Calculated properties

1. aluminium nitride, Zr<sub>Al</sub>-N<sub>i</sub> complex, charge -1, spin 1/2, about C1 symmetry, nucleus: Al with 5 N at 1.93 to 2.01 Å, 3.76 Å from the atom with the most spin: PBEsol on HSE06 geometries (remark: this charge is never the stable one; the isotropic part lacks core polarization) ²⁷Al Fermi contact coupling A<sub>iso</sub> 15.0 MHz, ²⁷Al dipolar hyperfine coupling b (A<sub>∥</sub> = a<sub>iso</sub> + 2b) 4.51 MHz